With phonons alone in r2SCAN, at 300 K, we obtain for Cu<sub>7</sub>Al in Fm-3m a mean free path of electrons at 300 K in r2SCAN, with any correction for spin-orbit coupling of 24.3 nm and a phonon-limited resistivity at 300 K of 3.53 μΩ cm.
With phonons alone in r2SCAN, at 300 K, we obtain for Sc<sub>3</sub>Zn<sub>3</sub>O in Fd-3m a mean free path of electrons at 300 K in r2SCAN, with any correction for spin-orbit coupling of 3.6 nm and a phonon-limited resistivity at 300 K of 109.41 μΩ cm.